Calculated properties

When Mo2SiP (Pmn21) is calculated with r2SCAN+SOC, the formation enthalpy is -0.43 eV atom⁻¹.